Computed values

PBEsol run on FeCr2Se4(110) surface in C2/m, 13.6 Å film finished: E_surf = 0.83 J m⁻²
BEEF-vdW run on LaGaAl3(100) surface in I4mm, 10.6 Å film (remark: doubtful: it includes the strain energy of another functional's geometry) finished: E_surf = 0.98 J m⁻²
HSEsol+SOC run on ScZrIn(10-10) surface in P6_3/mmc, 8.6 Å film (remark: doubtful: it includes the strain energy of another functional's geometry) finished: E_surf = 1.56 J m⁻²
PBEsol run on Ca5Ag(110) surface in P4/mmm, 10.7 Å film finished: E_surf = 0.55 J m⁻²
GAM run on Ba2Cu4Zn5(001) surface in C2/m, 6.2 Å film (remark: doubtful: it includes the strain energy of another functional's geometry) finished: E_surf = 0.52 J m⁻²
PET-OMat-S (machine-learned potential) run on CoPtNiSi3 in R3m, (11-20) surface, 7.4 Å film (remark: doubtful: the cells may differ in a second way, such as a distortion that only some of them made, so their differences needn't come from the stated change) finished: E_surf = 1.38 J m⁻²
r2SCAN run on Mg3La3AuIn2(10-10) surface in P-62m, 13.3 Å film finished: E_surf = 1.06 J m⁻²
LDA run on Sc2Se(100) surface in Pnma, 7.2 Å film (remark: doubtful: it includes the strain energy of another functional's geometry) finished: E_surf = 1.13 J m⁻²